{"compound": "polar o-phase (Pca21) ZrO2 (101) film with 6 layers of metal ions and vacuum on both sides", "system": "polar axis c, with 3 H2O taken up on each face and 1 × (H⁺ taken off on the positive face and H⁺ added on the negative face) per 37 Å² cell", "method": "r²SCAN+rVV10", "remark": "not checked against measurements", "expansion (+) or contraction (−) of the 1–2 cation layer spacing relative to bulk (numbering starts at the face the polarization points toward) [%]": -9.7, "expansion (+) or contraction (−) of the 2–3 cation layer spacing relative to bulk (numbering starts at the face the polarization points toward) [%]": 4.6, "expansion (+) or contraction (−) of the 3–4 cation layer spacing relative to bulk (numbering starts at the face the polarization points toward) [%]": -2.4, "expansion (+) or contraction (−) of the 4–5 cation layer spacing relative to bulk (numbering starts at the face the polarization points toward) [%]": 1.0, "expansion (+) or contraction (−) of the 5–6 cation layer spacing relative to bulk (numbering starts at the face the polarization points toward) [%]": -1.9}